DFT results

[r2SCAN+rVV10] amorphous SiO2 surface with 4.1 OH groups per nm², band of the symmetric Si-Cl stretch of Cl bonded to Si (the higher in wavenumber of 2 such; one mode per cell) at the reacting site after the step O-H* + Si2Cl6 → O-Si(SiCl3)Cl2* + HCl (SiCl3 = trichlorosilyl), 1.5 nm² cell (remark: such values missed their lab check in r2SCAN+rVV10; one small patch, and a learned potential made the glass; the product may have lower forms; less sure, as it couples to atoms that were held): harmonic wavenumber = 478 cm-1, harmonic wavenumber with D in place of H = 477 cm-1